Computed values

| crystal | symmetry | system | method | result |
|---|---|---|---|---|
| monoclinic Ba6Co2Ge3Ni | Cm | - | PBEsol+DMFT | maximum dynamically screened moment of a d shell in the paramagnetic state 0.462 μ_B; maximum short-time (τ = 0) d-shell moment 1.423 μ_B; effective mass enhancement 1.343 |
| hexagonal InOTi2 | P6_3/mmc | - | PBEsol+DMFT | maximum dynamically screened moment of a d shell in the paramagnetic state 0.241 μ_B; maximum short-time (τ = 0) d-shell moment 1.631 μ_B; effective mass enhancement 1.306 |
| ilmenite-type O3TiZn | - | +1.2% biaxial strain in the (0001) plane | PBEsol+DMFT | maximum dynamically screened moment of a d shell in the paramagnetic state 0.030 μ_B; maximum short-time (τ = 0) d-shell moment 1.169 μ_B |
| orthorhombic CrCuO2 | Cmcm | - | PBEsol+DMFT | maximum dynamically screened moment of a d shell in the paramagnetic state 2.893 μ_B; maximum short-time (τ = 0) d-shell moment 3.042 μ_B |
| Ti3Fe6In2Ga | Immm | - | PBEsol+DMFT | maximum dynamically screened moment of a d shell in the paramagnetic state 0.535 μ_B; maximum short-time (τ = 0) d-shell moment 1.804 μ_B; effective mass enhancement 1.663 |
| CaMo2O4 | I41/amd | - | PBEsol+DMFT | maximum dynamically screened moment of a d shell in the paramagnetic state 1.678 μ_B; maximum short-time (τ = 0) d-shell moment 2.191 μ_B |
| rhombohedral Al3Nb | R-3m | - | PBEsol+DMFT | maximum dynamically screened moment of a d shell in the paramagnetic state 0.097 μ_B; maximum short-time (τ = 0) d-shell moment 1.704 μ_B; effective mass enhancement 1.073 |
| Fe6ZnGe | P4/mmm | - | PBEsol+DMFT | maximum dynamically screened moment of a d shell in the paramagnetic state 1.864 μ_B; maximum short-time (τ = 0) d-shell moment 2.356 μ_B |
| TiGe | Cmcm | on the lattice of ZrGe | PBEsol+DMFT | maximum dynamically screened moment of a d shell in the paramagnetic state 0.174 μ_B; maximum short-time (τ = 0) d-shell moment 1.654 μ_B; effective mass enhancement 1.228 |
| tetragonal AgAl8Ti2 | P4/mmm | - | PBEsol+DMFT | maximum dynamically screened moment of a d shell in the paramagnetic state 0.137 μ_B; maximum short-time (τ = 0) d-shell moment 1.658 μ_B; effective mass enhancement 1.101 |
| trigonal PdSeTe | P3m1 | - | PBEsol+DMFT | maximum dynamically screened moment of a d shell in the paramagnetic state 0.033 μ_B; maximum short-time (τ = 0) d-shell moment 0.873 μ_B; effective mass enhancement 1.025 |
| tetragonal Si8TiVW2 | P4/mmm | - | PBEsol+DMFT | maximum dynamically screened moment of a d shell in the paramagnetic state 0.169 μ_B; maximum short-time (τ = 0) d-shell moment 1.818 μ_B; effective mass enhancement 1.109 |
| rhombohedral F6GaV | R-3 | - | PBEsol+DMFT | maximum dynamically screened moment of a d shell in the paramagnetic state 1.968 μ_B; maximum short-time (τ = 0) d-shell moment 2.082 μ_B |
| tetragonal ErFe2Si2 | I4/mmm | +2% biaxial strain in the (001) plane, other dimensions held | PBEsol+DMFT | maximum dynamically screened moment of a d shell in the paramagnetic state 0.382 μ_B; maximum short-time (τ = 0) d-shell moment 1.724 μ_B; effective mass enhancement 1.436 |
| tetragonal AlHf2Ti | P4/mmm | - | PBEsol+DMFT | maximum dynamically screened moment of a d shell in the paramagnetic state 0.156 μ_B; maximum short-time (τ = 0) d-shell moment 1.633 μ_B; effective mass enhancement 1.071 |
| Pd3Si | Pm-3m | - | PBEsol+DMFT | maximum dynamically screened moment of a d shell in the paramagnetic state 0.017 μ_B; maximum short-time (τ = 0) d-shell moment 0.723 μ_B; effective mass enhancement 1.056 |
| monoclinic Co2FeNi5 | P2/m | - | PBEsol+DMFT | maximum dynamically screened moment of a d shell in the paramagnetic state 2.367 μ_B; maximum short-time (τ = 0) d-shell moment 2.667 μ_B |
| WC-type MoN | P-6m2 | +1.2% shear strain between [11-20] and [0001] | PBEsol+DMFT | maximum dynamically screened moment of a d shell in the paramagnetic state 0.112 μ_B; maximum short-time (τ = 0) d-shell moment 1.698 μ_B; effective mass enhancement 1.107 |
| tetragonal Hf2PtV | P4/mmm | - | PBEsol+DMFT | maximum dynamically screened moment of a d shell in the paramagnetic state 1.009 μ_B; maximum short-time (τ = 0) d-shell moment 2.104 μ_B; effective mass enhancement 1.726 |
| L10 FeNi | - | +1.2% shear strain between [001] and [100] | PBEsol+DMFT | maximum dynamically screened moment of a d shell in the paramagnetic state 2.235 μ_B; maximum short-time (τ = 0) d-shell moment 2.587 μ_B |
| cubic CrMn2Ru | Fm-3m | - | PBEsol+DMFT | maximum dynamically screened moment of a d shell in the paramagnetic state 3.768 μ_B; maximum short-time (τ = 0) d-shell moment 3.966 μ_B |
| trigonal CuLi3Ni8 | P-3m1 | - | PBEsol+DMFT | maximum dynamically screened moment of a d shell in the paramagnetic state 0.288 μ_B; maximum short-time (τ = 0) d-shell moment 1.011 μ_B; effective mass enhancement 2.206 |
| rhombohedral NiTe | R-3m | - | PBEsol+DMFT | maximum dynamically screened moment of a d shell in the paramagnetic state 0.059 μ_B; maximum short-time (τ = 0) d-shell moment 0.980 μ_B; effective mass enhancement 1.231 |
| rhombohedral AuRhS2 | R-3m | - | PBEsol+DMFT | maximum dynamically screened moment of a d shell in the paramagnetic state 0.025 μ_B; maximum short-time (τ = 0) d-shell moment 1.161 μ_B |